Computed values

Calculations on Nb3HfO8 (space group C222) (in the unit cell of Nb3VO8) with WC yield a computed band gap of 0.00 eV.
With PBEsol, we obtain for InGaPSb (space group P3m1) ((0001) biaxial strain, ε = +1.2%) a mean atomic volume of 27.4 Å3/atom.